## tetragonal Ge1 Ti1 in P4/mmm
SG4 results
remark: doubtful: the cell is unstable against strain in DFT
elastic constant C<sub>11</sub>: 218.4 GPa
elastic constant C<sub>12</sub>: 66.64 GPa
elastic constant C<sub>13</sub>: 98.73 GPa
elastic constant C<sub>33</sub>: 226.7 GPa
elastic constant C<sub>44</sub>: 40.21 GPa

## Ru2RhCo4Ni in P4/mmm
DFT (PBEsol) results
elastic constant C<sub>11</sub>: 378.1 GPa
elastic constant C<sub>12</sub>: 156.5 GPa
elastic constant C<sub>13</sub>: 210.7 GPa
elastic constant C<sub>33</sub>: 404.0 GPa
elastic constant C<sub>44</sub>: 203.1 GPa
polycrystalline Poisson's ratio ν (Hill average): 0.259

## tetragonal Rb1 Se4 Ta1 Tl2 in I-42m
PET-OMat-S (machine-learned potential) results
elastic constant C<sub>11</sub>: 42.94 GPa
elastic constant C<sub>12</sub>: 6.11 GPa
elastic constant C<sub>13</sub>: 7.29 GPa
elastic constant C<sub>33</sub>: 22.89 GPa
elastic constant C<sub>44</sub>: 1.54 GPa

## tetragonal Co2 Ge3 Ni1 in P4/mmm
PET-OMat-S (machine-learned potential) results
elastic constant C<sub>11</sub>: 169.2 GPa
elastic constant C<sub>12</sub>: 112.4 GPa
elastic constant C<sub>13</sub>: 124.5 GPa
elastic constant C<sub>33</sub>: 153.2 GPa
elastic constant C<sub>44</sub>: -0.83 GPa